Calculated properties

formula	space group	case	theory	remark	result	measured
L12 TiPt3	Pm-3m	-	r2SCAN+SOC	-	DOS within ~0.4 eV of EF 0.664 states/eV per atom	-
L10 MnPd	-	uniaxially strained by -0.75% along [110]	SCAN	-	DOS within ~0.4 eV of EF 0.411 states/eV per atom; largest local magnetic moment (spin contribution) 4.177 μB	unstrained MnPd (CuAuI type, P4/mmm): ordered moment = 4.4 μB (for Mn, 298 K, neutron diffraction)
Hf3Nb5Ru4	I4/mmm	+2% uniaxial strain along [001], other dimensions held	r²SCAN	-	DOS within ~0.4 eV of EF 0.706 states/eV per atom; strain energy 4.282 meV/atom; longitudinal stress in uniaxial tension (+) or compression (−) 4.165 GPa	-
nickel tin antimonide (Ni2SnSb)	P-6m2	-	optB86b-vdW	-	DOS within ~0.4 eV of EF 0.488 states/eV per atom	-
CaHfBi2 intermetallic	C2/m	-	r2SCAN+SOC	-	DOS within ~0.4 eV of EF 0.267 states/eV per atom	-
cobalt indium oxide (CoInO4)	P21/c	-	GGA-PBEsol	-	DOS within ~0.4 eV of EF 0.506 states/eV per atom; spin polarisation of the electronic states near the Fermi level -60.00 %; Voigt–Reuss–Hill shear modulus 75.58 GPa; Young's modulus E in the Hill approximation 189.1 GPa; largest local magnetic moment (spin contribution) 0.994 μB; Poisson's ratio (Voigt–Reuss–Hill average) 0.251	-
hcp In	P63/mmc	-	HISS	-	DOS within ~0.4 eV of EF 0.417 states/eV per atom; highest phonon frequency at q = 0 for the cell used in the calculation 111.9 cm-1	-
chromium molybdenum tungsten boride (Cr3Mo2WB6)	C2	lattice parameters set to Ta3Mo2WB6 values	GGA-PBEsol	-	DOS within ~0.4 eV of EF 0.786 states/eV per atom	-
trigonal BaSi2	P-3m1	-	TM	-	DOS within ~0.4 eV of EF 0.377 states/eV per atom	-
tantalum vanadium iridium oxide (TaVIr2O8)	Immm	(001) biaxial strain, ε = -1%	HISS	-	DOS within ~0.4 eV of EF 0.095 states/eV per atom; largest local magnetic moment (spin contribution) 0.979 μB	-
iridium silicide (IrSi)	Pnma	lattice parameters set to NiSi values	HSE	-	DOS within ~0.4 eV of EF 0.393 states/eV per atom	-
lanthanum manganese cobalt silicide (La2MnCoSi6)	Amm2	-	BLYP	-	DOS within ~0.4 eV of EF 0.482 states/eV per atom	-
ordered Ti2Mg0.5Cd0.5	Cmmm	-	GGA-PBEsol	doubtful: the average over energy may be far from the value at the Fermi level itself, and can even change the other way	DOS within ~0.4 eV of EF 0.752 states/eV per atom	-
zirconium carbide (Zr2C)	C2/m	-	HISS	-	DOS within ~0.4 eV of EF 0.452 states/eV per atom; highest phonon frequency at q = 0 for the cell used in the calculation 611.4 cm-1	-
zirconium vanadium boride (ZrVB4)	P6/mmm	periodic 2/2 multilayer	SCAN	-	DOS within ~0.4 eV of EF 0.254 states/eV per atom	-
InAl6Sb3As4	C2/m	-	AM05	-	DOS within ~0.4 eV of EF 0.380 states/eV per atom	-